Computed values

With PBE+D3(BJ), we obtain for orthorhombic CdZnBe2Se3Te (space group Pmm2, no. 25) (remark: doubtful: it includes the strain energy of another functional's geometry) a mixing energy relative to Be2Cd2Se3Te and Be2Zn2Se3Te in the Pmm2 structure of 8.000 meV/atom.